Relaxed structures from a DFT study of randomly placed W atoms on Ni sites in NiSi2 (Fm-3m); 2.9 per 100 lattice sites, or 9% of the Ni sites

They can include metastable forms, forms that only their symmetry keeps from distorting, and reference structures, such as a clean host or a free molecule. Many lattices were held, and may come from another functional. Learned potentials proposed many of the starting structures, and made any amorphous part.

A periodic cell (63 Ni, 138 Si and 6 W atoms), relaxed in PBEsol with the lattice free:
207
Lattice="5.3645 -8.073 8.086 -10.8868 -8.2034 -2.7191 8.1295 -8.1451 -10.908" pbc="T T T"
Si -1.481 -14.921 -12.2
Ni -2.821 -13.568 -10.854
W -0.05 -16.346 -10.83
Ni 5.431 -10.793 -10.819
Ni 7.981 -8.241 -10.759
Ni 2.582 -13.416 -10.733
Si -1.488 -17.765 -9.455
Si 1.401 -17.822 -9.513
Si -4.097 -14.97 -9.482
Si 3.96 -14.876 -9.49
Si -1.423 -12.292 -9.481
Si 4.061 -12.178 -9.523
Si -1.462 -14.923 -9.414
Si 1.316 -14.853 -9.443
Si 1.236 -12.216 -9.401
Si 4.116 -9.519 -9.422
Si 6.752 -9.541 -9.404
Ni 2.635 -16.341 -8.157
Ni -5.48 -13.603 -8.162
Ni 5.412 -13.48 -8.194
Ni -2.777 -10.912 -8.18
Ni -0.054 -19.08 -8.122
Ni -2.831 -16.345 -8.083
Ni 8.078 -10.957 -8.126
Ni 2.691 -10.866 -8.143
Ni -0.09 -13.559 -8.027
Ni 5.45 -8.164 -8.035
Si 4.048 -20.29 -6.854
Si 4.005 -17.791 -6.931
Si 3.994 -14.854 -6.912
Si 6.836 -14.891 -6.935
Si -1.405 -9.524 -6.871
Si 1.297 -20.468 -6.816
Si -1.394 -17.693 -6.822
Si 1.299 -17.689 -6.842
Si -4.154 -14.971 -6.802
Si -1.433 -14.981 -6.802
Si 1.317 -14.975 -6.821
Si 6.75 -12.259 -6.783
Si -6.839 -12.22 -6.836
Si -4.133 -12.248 -6.829
Si -1.435 -12.205 -6.775
Si 1.289 -12.179 -6.803
Si 4.058 -12.222 -6.808
Si 9.541 -12.207 -6.813
Si -4.146 -9.544 -6.844
Si 1.338 -9.505 -6.814
Si 4.061 -9.534 -6.789
Si 6.804 -9.545 -6.754
Si 4.079 -6.787 -6.786
Ni -2.758 -8.196 -5.581
Ni 2.565 -19.032 -5.453
Ni -0.058 -16.314 -5.466
W 5.398 -16.321 -5.526
Ni -2.791 -13.615 -5.482
Ni 2.627 -13.527 -5.51
Ni 8.191 -13.536 -5.475
Ni -5.479 -10.896 -5.49
Ni -0.056 -10.812 -5.475
Ni 2.722 -8.157 -5.494
Ni 5.408 -10.879 -5.427
Si 1.215 -20.374 -4.166
Si -1.44 -17.663 -4.163
Si 9.403 -17.661 -4.164
Si -4.165 -14.941 -4.159
Si 1.32 -14.927 -4.166
Si -6.866 -12.231 -4.169
Si -4.14 -12.236 -4.155
Si -1.415 -12.215 -4.183
Si 1.316 -12.186 -4.156
Si -4.155 -9.477 -4.183
Si 1.394 -9.542 -4.172
Si -4.175 -6.863 -4.192
Si -1.344 -6.876 -4.172
Si 1.368 -6.781 -4.17
Si 3.966 -20.287 -4.08
Si 6.683 -20.222 -4.062
Si 3.921 -17.66 -4.078
Si 1.296 -17.636 -4.11
Si 9.463 -14.951 -4.131
Si 12.084 -14.976 -4.122
Si -1.405 -14.945 -4.143
Si 3.977 -14.897 -4.101
Si 6.819 -14.903 -4.096
Si 4.042 -12.268 -4.132
Si 6.781 -12.252 -4.118
Si 9.509 -12.225 -4.097
Si -6.915 -9.582 -4.124
Si -1.391 -9.455 -4.149
Si 4.051 -9.51 -4.11
Si 6.725 -9.502 -4.075
Si 4.039 -6.77 -4.131
Si 1.293 -4.034 -4.121
Si 6.758 -17.671 -4.005
Ni -2.775 -10.856 -2.909
Ni -5.554 -8.191 -2.891
Ni 0.141 -8.203 -2.869
Ni -0.115 -18.979 -2.79
Ni -2.801 -16.311 -2.828
Ni -5.522 -13.563 -2.809
Ni -0.025 -13.546 -2.85
Ni -8.201 -11.002 -2.754
Ni 2.708 -10.902 -2.788
Ni 8.112 -10.856 -2.779
Ni 2.685 -5.395 -2.821
Ni 8.171 -16.297 -2.705
Ni 2.58 -16.239 -2.718
Ni 5.405 -13.552 -2.738
Ni 10.75 -13.605 -2.706
Ni 5.366 -8.123 -2.748
Ni 5.283 -18.958 -2.647
W -2.762 -5.579 -2.608
Si -4.152 -14.937 -1.547
Si -1.385 -14.934 -1.522
Si -4.121 -12.165 -1.518
Si 1.319 -12.222 -1.454
Si -1.365 -12.124 -1.538
Si -6.813 -9.558 -1.484
Si -4.192 -9.539 -1.509
Si -1.344 -9.513 -1.545
Si 1.351 -9.526 -1.451
Si 1.377 -6.733 -1.455
Si 1.222 -20.314 -1.428
Si -1.461 -17.621 -1.417
Si 1.24 -17.626 -1.436
Si 3.953 -17.58 -1.401
Si 6.705 -17.594 -1.414
Si 1.267 -14.881 -1.418
Si 3.997 -14.897 -1.439
Si 6.757 -14.925 -1.441
Si 9.457 -14.938 -1.355
Si 12.125 -14.896 -1.356
Si -6.844 -12.261 -1.362
Si 4.03 -12.23 -1.417
Si 6.746 -12.196 -1.426
Si 9.447 -12.187 -1.408
Si -9.576 -9.647 -1.351
Si 4.017 -9.5 -1.438
Si 6.743 -9.496 -1.43
Si -6.832 -6.753 -1.357
Si -1.024 -6.784 -1.398
Si 4.041 -6.732 -1.438
Si 1.344 -4.03 -1.431
Si -4.491 -6.727 -1.327
Si -1.347 -4.044 -1.282
Si 1.256 -1.365 -1.261
Si -4.12 -4.047 -1.217
Ni -2.696 -13.513 -0.348
W -2.759 -8.003 -0.198
Ni -0.084 -16.254 -0.113
Ni 5.364 -16.225 -0.076
Ni 8.09 -13.552 -0.082
Ni 2.642 -13.548 -0.066
Ni -5.452 -10.938 -0.109
Ni -0.002 -10.866 -0.111
Ni 5.369 -10.86 -0.101
Ni 2.668 -8.097 -0.149
Ni 0.138 -5.332 0.027
Si -4.15 -14.897 0.86
Si -1.438 -14.813 1.191
Si -4.022 -12.233 1.188
Si -1.434 -12.202 1.166
Si 6.732 -12.184 1.248
Si 1.315 -9.453 1.211
Si 3.972 -9.5 1.185
Si 6.715 -9.482 1.227
Si 3.985 -6.722 1.246
Si -1.504 -17.583 1.256
Si 1.224 -14.873 1.266
Si 4.002 -14.884 1.281
Si 6.716 -14.873 1.26
Si -6.814 -12.231 1.325
Si 1.313 -12.168 1.291
Si 3.987 -12.175 1.284
Si 9.42 -12.154 1.259
Si -4.123 -9.529 1.295
Si -1.361 -9.466 1.282
Si 1.386 -6.758 1.299
Si -1.346 -4.084 1.338
Si -1.322 -6.701 1.352
Si 1.377 -4.03 1.408
Ni 5.29 -8.164 2.436
W -2.993 -16.092 2.639
Ni -0.082 -13.455 2.572
Ni 5.376 -13.506 2.59
Ni -2.699 -10.896 2.566
Ni 2.653 -10.773 2.59
Ni 8.058 -10.817 2.579
Ni 0.107 -8.105 2.617
W -5.341 -13.762 2.651
Ni 2.687 -5.422 2.696
Si -1.328 -9.501 3.855
Si 6.632 -9.45 3.903
Si -1.472 -14.721 4.032
Si -1.418 -12.163 4.02
Si 1.28 -12.155 3.966
Si 3.971 -12.173 3.983
Si 1.277 -9.532 4.029
Si 4.002 -9.461 3.969
Si 3.998 -6.879 3.978
Si 1.356 -6.77 4.045
Si -4.16 -14.911 4.434
Ni 5.322 -10.789 5.348
Ni -0.092 -10.842 5.392
Ni 2.597 -8.199 5.378
Ni -2.745 -13.366 5.521
Si 3.992 -9.467 6.746

A periodic cell (63 Ni, 138 Si and 6 W atoms), relaxed in PBEsol with the lattice free:
207
Lattice="8.0924 8.1491 -5.3961 -10.8484 8.1624 -2.7649 0.0516 8.1416 13.5567" pbc="T T T"
Si -4.229 15.033 -6.798
Si -1.463 14.964 -6.708
Ni -0.048 10.802 -5.352
Ni 8.01 8.19 -5.349
W -2.972 13.533 -5.221
Si -3.966 9.468 -4.065
Si 1.34 9.462 -4.066
Si 3.943 9.566 -4.12
Si -7.026 12.199 -4.098
Si -4.168 15.328 -4.108
Si 4.014 6.759 -4.04
Si -1.298 9.413 -3.996
Si 6.712 9.548 -4.026
Si 1.283 12.204 -4.033
Si 4.001 12.201 -4.021
Si -1.393 14.998 -3.968
Si 1.291 14.983 -4.035
Si -1.287 12.163 -3.943
Si -3.719 11.801 -3.722
W -5.266 13.473 -2.958
Ni 5.241 8.331 -2.754
Ni 2.595 5.41 -2.72
W -5.443 8.098 -2.7
Ni 0.095 8.072 -2.668
Ni -8.309 10.834 -2.743
Ni 2.612 10.859 -2.676
Ni 0.021 13.625 -2.639
Ni -2.715 16.472 -2.644
Ni -2.422 10.641 -2.441
Si 1.272 4.035 -1.378
Si -1.384 4.059 -1.367
Si 3.994 6.83 -1.408
Si -9.531 9.462 -1.351
Si -6.774 12.132 -1.409
Si -4.036 14.971 -1.352
Si -1.389 14.992 -1.368
Si -1.336 17.746 -1.356
Si -4.024 4.181 -1.337
Si -6.891 6.705 -1.278
Si -3.996 6.697 -1.291
Si 1.382 6.748 -1.303
Si -1.333 6.759 -1.345
Si 1.354 9.473 -1.304
Si 3.963 9.525 -1.313
Si -6.836 9.581 -1.313
Si 6.715 9.568 -1.315
Si -3.97 12.103 -1.274
Si -1.286 12.23 -1.281
Si 1.332 12.231 -1.318
Si 4.01 12.185 -1.342
Si 1.363 14.963 -1.332
Si -4.125 17.694 -1.349
Si -1.214 9.324 -1.195
Si -4.005 9.454 -1.23
Ni -8.14 13.511 -0.081
Ni -2.756 19.057 -0.066
Ni -2.697 2.763 0.041
Ni -0.018 5.401 0.015
Ni 5.356 10.852 0.033
Ni -2.661 13.596 0.015
Ni 2.711 13.572 -0.002
Ni -5.425 16.308 -0.005
Ni 0.005 16.348 -0.037
Ni -5.447 5.43 0.135
Ni -2.636 8.052 0.12
Ni 2.688 8.133 0.073
Ni -8.173 8.196 0.059
Ni -5.399 10.867 0.085
Ni 0.048 10.852 0.078
Si -6.776 14.886 1.248
Si -4.038 9.476 1.345
Si -9.466 12.212 1.318
Si -6.746 12.254 1.301
Si -4.051 12.257 1.338
Si -4.054 14.958 1.318
Si -1.314 14.963 1.32
Si 1.351 14.963 1.303
Si 4.072 14.956 1.294
Si -4.044 17.672 1.297
Si -1.379 17.704 1.273
Si 1.35 17.71 1.324
Si -1.417 20.397 1.306
Si 1.328 4.044 1.366
Si -1.34 4.055 1.388
Si -1.333 6.71 1.405
Si 1.367 6.732 1.364
Si 4.12 6.726 1.354
Si -4.063 6.766 1.392
Si -6.759 9.507 1.35
Si -1.333 9.488 1.388
Si 1.371 9.491 1.405
Si 4.063 9.456 1.377
Si -9.462 9.566 1.365
Si -1.325 12.246 1.355
Si 1.384 12.228 1.38
Si 4.046 12.238 1.364
Si 6.732 12.226 1.357
Ni -5.405 13.614 2.644
Ni -2.665 16.311 2.608
Ni 2.728 16.302 2.579
Ni -0.071 19.06 2.604
Ni -2.713 5.381 2.742
Ni -0.001 8.106 2.696
Ni -5.398 8.16 2.71
Ni -8.065 10.925 2.678
Ni -2.705 10.89 2.658
Ni 2.736 10.869 2.717
Ni 0.03 13.615 2.683
Ni 5.387 13.623 2.666
Ni -2.705 21.753 2.691
Ni 0.008 2.704 2.763
Si -6.771 17.656 3.647
Si -4.022 17.744 3.92
Si 1.333 6.706 3.988
Si -4.053 6.796 4.04
Si -6.735 9.547 4.017
Si -4.048 9.543 4.019
Si -1.337 9.525 4.002
Si 1.353 9.488 4.014
Si 4.077 9.516 4.014
Si -9.482 12.235 3.995
Si -1.334 12.241 4.008
Si -6.743 12.292 4.023
Si -4.063 12.272 4.004
Si 1.385 12.257 4.044
Si 4.063 12.282 4.036
Si 6.808 12.317 4.004
Si -1.385 14.948 4.008
Si -6.838 14.953 3.967
Si -4.072 15 4.036
Si 1.366 15.011 3.996
Si 4.071 15.015 4.015
Si 1.298 17.641 3.955
Si -1.353 17.671 4.006
Si -4.067 20.394 4.005
Si -1.355 20.395 4.045
Si -1.359 4.061 4.085
Si -1.344 6.771 4.052
Si 6.773 14.904 4.063
Ni 2.653 8.044 5.228
Ni -2.686 8.184 5.342
Ni 0.026 10.874 5.305
Ni 5.506 10.977 5.263
Ni -2.694 13.562 5.347
Ni 2.705 13.669 5.33
Ni -2.666 19.019 5.342
Ni 0.002 5.409 5.407
Ni -5.395 10.899 5.352
Ni -8.178 13.556 5.351
Ni -0.043 16.265 5.35
Ni 5.489 16.263 5.405
W -5.554 16.511 5.43
W 2.721 19.027 5.405
Ni -0.133 21.725 5.469
Si -4.071 20.415 6.555
Si -1.368 6.795 6.704
Si 1.377 6.782 6.736
Si 1.34 9.415 6.67
Si -1.273 9.502 6.69
Si -4.014 9.561 6.707
Si -4.018 12.231 6.715
Si -1.28 12.241 6.673
Si 1.389 12.229 6.729
Si -6.76 12.256 6.698
Si 4.119 12.298 6.677
Si -1.377 14.939 6.699
Si -9.492 14.951 6.695
Si -4.017 14.992 6.739
Si 1.356 14.954 6.725
Si 4.057 14.954 6.73
Si -1.316 17.692 6.725
Si -6.866 14.923 6.793
Si 6.81 14.968 6.802
Si 1.318 17.574 6.804
Si 4.114 17.596 6.834
Si -1.365 20.328 6.841
Si -4.007 17.802 6.884
Si 1.282 20.426 6.855
Si -6.7 17.817 7.176
Ni -2.579 10.878 7.997
Ni -5.381 13.538 7.992
Ni -0.023 13.616 8.043
Ni -0.048 8.073 8.063
W 2.861 10.718 8.127
Ni 5.418 13.664 8.053
Ni -2.572 16.326 8.092
Ni -8.262 16.204 8.187
Ni 2.718 16.204 8.17
Ni -5.195 19.417 8.305
Si -3.948 9.484 9.361
Si -1.311 9.505 9.422
Si -1.283 12.199 9.425
Si 1.327 12.205 9.435
Si -6.83 12.301 9.414
Si -3.923 12.287 9.39
Si -6.807 14.826 9.417
Si -3.977 14.857 9.369
Si 1.308 9.397 9.516
Si 4.164 12.289 9.537
Si 1.36 14.851 9.457
Si -1.273 14.97 9.461
Si -6.832 17.684 9.514
Si -9.53 14.929 9.561
Ni -2.52 13.594 10.792
Ni -0.02 10.831 10.852
Si -1.362 9.508 12.213
Si 1.31 9.463 12.217

A periodic cell (63 Ni, 138 Si and 6 W atoms), relaxed in PBEsol with the lattice free:
207
Lattice="-2.7328 -13.4846 -0.0493 -10.8377 2.6486 -8.2172 5.3461 -2.7222 -13.6231" pbc="T T T"
Ni -8.184 -13.452 -21.691
Si -6.785 -9.497 -20.49
Si -6.781 -6.847 -20.458
Si -6.869 -4.198 -20.469
Si -6.798 -12.155 -20.431
Si -4.146 -1.404 -20.436
Ni -5.568 -2.767 -19.16
Ni -5.481 -13.551 -19.144
Ni -5.441 -8.217 -19.097
Ni -2.837 -5.486 -19.135
Ni -8.038 -10.81 -19.009
Si -9.493 -12.167 -17.773
Si -6.848 -6.9 -17.765
Si -1.529 -6.892 -17.796
Si -4.255 -4.168 -17.83
Si -6.894 -4.125 -17.787
Si -1.469 -4.145 -17.799
Si -1.458 -1.53 -17.799
Si -4.185 -1.405 -17.829
Si -4.101 -12.274 -17.689
Si -6.749 -12.222 -17.728
Si -4.144 -9.596 -17.733
Si -6.767 -9.497 -17.663
Si -4.156 -6.844 -17.748
Si -6.836 -1.402 -17.732
Ni -0.166 -5.622 -16.497
Ni -2.978 -2.825 -16.546
Ni -8.199 -8.181 -16.361
Ni -2.846 -8.233 -16.386
Ni -5.577 -5.51 -16.448
Ni -8.133 -2.749 -16.367
Ni -5.439 -0.046 -16.391
W -2.65 -13.821 -16.274
Ni -5.472 -10.879 -16.327
Si -1.476 -4.109 -15.206
Si -9.527 -12.177 -15.091
Si -1.444 -9.566 -15.065
Si 1.339 -9.56 -15.118
Si -1.476 -6.854 -15.119
Si 1.299 -6.86 -15.07
Si -4.192 -6.832 -15.085
Si -4.228 -4.105 -15.136
Si -1.769 -1.443 -15.087
Si -6.867 -12.182 -15.024
Si -4.134 -12.244 -14.977
Si -1.328 -12.133 -14.952
Si 1.36 -12.102 -15.016
Si -4.125 -9.558 -14.972
Si -9.561 -9.507 -15.037
Si -6.844 -9.523 -15.027
Si -6.856 -6.818 -15.035
Si 1.241 -4.421 -15.029
Si -6.806 -4.104 -15.027
Si -6.816 -1.39 -15.039
Si -4.174 -1.409 -15.035
Si -9.454 -6.827 -14.945
Si -0.974 -14.512 -14.677
W 0.052 -2.57 -13.951
Ni -0.015 -8.265 -13.856
Ni -2.871 -5.396 -13.895
Ni -8.227 -10.825 -13.676
Ni 2.739 -10.756 -13.658
Ni -5.519 -8.168 -13.722
Ni -5.468 -2.733 -13.665
Ni -8.141 -0.033 -13.723
Ni -5.631 -13.5 -13.615
Ni -2.763 -10.863 -13.642
Ni -8.104 -5.43 -13.628
Ni 2.601 -5.605 -13.537
Ni 0.219 -13.25 -13.405
Si -1.401 -6.755 -12.684
Si -1.459 -4.019 -12.451
Si -4.153 -6.708 -12.415
Si -4.057 -4.07 -12.356
Si -1.354 -14.788 -12.253
Si -9.593 -12.16 -12.335
Si -6.919 -12.169 -12.287
Si -4.136 -12.191 -12.328
Si -6.812 -9.491 -12.325
Si -4.116 -9.468 -12.302
Si -1.32 -9.515 -12.337
Si 1.304 -9.471 -12.317
Si -9.496 -9.442 -12.298
Si 1.254 -6.961 -12.296
Si -9.485 -6.788 -12.321
Si -6.74 -6.766 -12.302
Si -6.806 -4.05 -12.298
Si -9.495 -4.039 -12.343
Si 1.275 -4.03 -12.266
Si -9.545 -1.351 -12.324
Si -6.852 -1.373 -12.321
Si -4.183 -1.376 -12.251
Si -1.407 -1.354 -12.288
Si -1.372 -12.086 -12.235
Si 3.898 -4.077 -12.222
Si 1.379 -14.745 -12.143
Si 1.517 -12.043 -12.123
Ni -5.511 -10.865 -10.97
Ni -10.837 -10.744 -10.957
Ni -8.101 -8.098 -10.962
Ni -10.817 -5.407 -10.995
Ni -5.455 -5.35 -10.97
Ni -8.179 -2.717 -10.973
Ni -2.751 -13.457 -10.925
Ni 0.048 -10.804 -10.872
Ni 2.688 -8.231 -10.887
W -2.631 -7.969 -10.943
W -0.209 -5.548 -10.912
Ni -2.816 -2.675 -10.92
Ni -5.568 -0.026 -10.9
Ni 2.713 -2.648 -10.842
Si -6.873 -12.187 -9.638
Si -9.592 -12.149 -9.586
Si -4.099 -12.115 -9.596
Si -1.379 -12.118 -9.59
Si -12.205 -9.463 -9.577
Si -6.789 -9.474 -9.596
Si -4.113 -9.471 -9.608
Si -9.473 -9.442 -9.611
Si -9.487 -6.774 -9.615
Si -6.755 -6.75 -9.614
Si -9.489 -4.065 -9.61
Si -6.846 -4.08 -9.642
Si -4.097 -4.085 -9.561
Si 1.288 -4.05 -9.556
Si -9.537 -1.354 -9.606
Si -6.902 -1.374 -9.574
Si -4.17 -1.365 -9.585
Si -1.385 -1.383 -9.616
Si 1.348 -12.153 -9.527
Si 1.311 -9.455 -9.481
Si -1.281 -9.442 -9.499
Si 1.344 -6.839 -9.485
Si -4.14 -6.667 -9.509
Si -1.501 -4.02 -9.475
Si 1.3 -1.358 -9.528
Si -9.501 1.426 -9.496
Si -1.396 -6.792 -9.192
Ni -8.177 -10.824 -8.25
Ni -8.144 -5.448 -8.254
Ni -5.539 -2.763 -8.289
Ni -2.751 -0.035 -8.255
Ni -0.043 -13.493 -8.242
Ni -2.706 -10.8 -8.235
Ni -10.835 -8.124 -8.249
Ni -5.498 -8.121 -8.22
Ni -10.813 -2.786 -8.201
Ni -0.051 -2.66 -8.156
Ni -8.181 -0.02 -8.177
Ni 0.062 -8.171 -7.992
Ni -2.836 -5.366 -8.021
Si -4.09 -12.15 -6.966
Si -4.154 -1.417 -6.96
Si -6.818 -12.187 -6.943
Si -1.354 -12.111 -6.888
Si -9.5 -9.491 -6.863
Si -6.819 -9.477 -6.879
Si -4.06 -9.435 -6.94
Si -9.468 -6.806 -6.869
Si -6.837 -6.813 -6.869
Si -9.495 -4.134 -6.869
Si -6.835 -4.107 -6.877
Si -9.531 -1.384 -6.876
Si -6.863 -1.434 -6.911
Si -1.41 -1.322 -6.863
Si -1.392 -9.49 -6.819
Si -4.151 -6.801 -6.835
Si -1.39 -6.752 -6.776
Si 1.379 -6.746 -6.791
Si -4.232 -4.058 -6.847
Si -1.39 -4.037 -6.829
Si 1.312 -4.034 -6.848
Si 1.328 -1.331 -6.828
Si -6.813 1.306 -6.849
Ni -5.39 -10.799 -5.666
Ni -2.725 -13.402 -5.613
Ni -2.853 -2.721 -5.617
Ni -5.496 -0.132 -5.647
Ni -8.165 -8.165 -5.499
Ni -2.747 -8.123 -5.488
Ni -5.52 -5.481 -5.502
Ni -0.013 -5.402 -5.517
Ni -0.034 -10.805 -5.444
Si -6.81 -12.235 -4.463
Si -1.516 -1.26 -4.381
Si -4.064 -12.101 -4.174
Si -6.75 -9.536 -4.187
Si -4.095 -9.516 -4.17
Si -4.104 -6.784 -4.158
Si -4.098 -4.114 -4.203
Si -1.458 -4.038 -4.214
Si -4.184 -1.439 -4.169
Si 1.376 -1.238 -4.154
Si -1.413 -12.135 -4.126
Si -1.354 -9.416 -4.116
Si -6.816 -6.848 -4.127
Si -1.353 -6.748 -4.15
Ni -2.671 -10.735 -2.752
Ni -5.405 -8.156 -2.821
Ni -2.728 -5.459 -2.838
W -0.194 -2.5 -2.738
W -2.845 0.033 -2.626
Si -1.315 -9.406 -1.409
Si -1.324 -6.703 -1.424
Si -1.413 -4.143 -1.355
Si -3.936 -12.068 -1.316
Si -1.432 -1.272 -1.022
